We ran MACE-MPA-0 (machine-learned potential) on a two-dimensional (2D) nanosheet of Mo1 Re1 S3 Se3 W1 and found that its mixing energy relative to isostructural WMo₂S₃Se₃ and WRe₂S₃Se₃ sheets is 6.277 meV/atom.